monoclinic HfO$_2$($\bar{1}$11) hydroxylated to 2.3 bridged and 2.3 terminal OH groups/nm², O atom (in Cl2OV; bonded to V, and to Hf of the surface) of the adsorbed product of the step O-H* + VOCl3 → O-VOCl2* + HCl, coverage 0.76 per nm²
functional: r2SCAN on r2SCAN+rVV10 geometries
remark: the product may have lower forms
Bader charge of O (ground state): -0.93 e
Bader charge of O (with the core hole, counting its charge): -0.62 e
adsorbate's gain of Bader electrons with the core hole (which overstates the charge transfer): 0.40

quartz (silica) (space group P3$_2$21, No. 154), Pb incorporated on the Si sublattice, charge -1, spin 1/2, about C1 symmetry, nucleus: O with 1 Si at 1.58 Å and 1 Pb at 2.10 Å, 2.1 Å from the atom with the most spin
functional: HSE06 hybrid DFT
principal ¹⁷O hyperfine value (smallest in size): -54.6 MHz
principal ¹⁷O hyperfine value (middle in size): -54.7 MHz
principal ¹⁷O hyperfine value (largest in size): -108 MHz
core-polarization part of the isotropic ¹⁷O hyperfine coupling: 13.7 MHz